Simulation summary

r2SCAN+rVV10 shifted to the HSE06 gap gives Ba2CdZnO2Te2 (P3m1, No. 156) a calculated absorption onset relative to the band gap of 0.07 eV, a direct absorption edge (α = 10 μm⁻¹) of 3.33 eV, an absorption coefficient at 589 nm from direct transitions of 0.00 per μm and an ideal solar conversion efficiency of a 0.5 micron thick PV cell without phonon-assisted absorption of 7.6 %. r2SCAN shifted to the HSE06 gap predicts that MgTiPd2Sb2 (I-42d, No. 122) has a calculated absorption onset relative to the band gap of 0.37 eV, a direct absorption edge (α = 10 μm⁻¹) of 1.24 eV, an absorption coefficient at 589 nm from direct transitions of 47 per μm and an ideal solar conversion efficiency of a 0.5 micron thick PV cell without phonon-assisted absorption of 16.2 %. r2SCAN+rVV10 shifted to the HSE06 gap predicts that BaLaBi2S6 (P21/c, No. 14) has a calculated absorption onset relative to the band gap of 0.61 eV, a direct absorption edge (α = 10 μm⁻¹) of 2.75 eV, an absorption coefficient at 589 nm from direct transitions of 2.7 per μm and an ideal solar conversion efficiency of a 0.5 micron thick PV cell without phonon-assisted absorption of 14.4 %. r2SCAN+rVV10 shifted to the HSE06 gap predicts that AuS (C2/m, No. 12) has a calculated absorption onset relative to the band gap of 0.93 eV, a direct absorption edge (α = 10 μm⁻¹) of 1.99 eV, an absorption coefficient at 589 nm from direct transitions of 14 per μm and an ideal solar conversion efficiency of a 0.5 micron thick PV cell without phonon-assisted absorption of 10.2 %. r2SCAN shifted to the HSE06 gap predicts that NpH3 (Cmc21) has a calculated absorption onset relative to the band gap of 0.05 eV, a direct absorption edge (α = 10 μm⁻¹) of 1.74 eV, an absorption coefficient at 589 nm from direct transitions of 21 per μm and an ideal solar conversion efficiency of a 0.5 micron thick PV cell without phonon-assisted absorption of 31.5 %. r2SCAN+U shifted to the HSE06 gap predicts that PuVO3 (P-1) has a calculated absorption onset relative to the band gap of 0.04 eV, a direct absorption edge (α = 10 μm⁻¹) of 2.58 eV, an absorption coefficient at 589 nm from direct transitions of 0.00 per μm and an ideal solar conversion efficiency of a 0.5 micron thick PV cell without phonon-assisted absorption of 11.7 %. r2SCAN+rVV10 shifted to the HSE06 gap gives Cs3Cu2Cl7 (Ccce, No. 68) a calculated absorption onset relative to the band gap of 0.05 eV, a direct absorption edge (α = 10 μm⁻¹) of 2.85 eV, an absorption coefficient at 589 nm from direct transitions of 0.00 per μm and an ideal solar conversion efficiency of a 0.5 micron thick PV cell without phonon-assisted absorption of 9.7 %. r2SCAN+rVV10 shifted to the HSE06 gap predicts that NaGeSe2 (P2/m) has a calculated absorption onset relative to the band gap of 0.48 eV, a direct absorption edge (α = 10 μm⁻¹) of 3.19 eV, an absorption coefficient at 589 nm from direct transitions of 3.4 per μm and an ideal solar conversion efficiency of a 0.5 micron thick PV cell without phonon-assisted absorption of 23.1 %.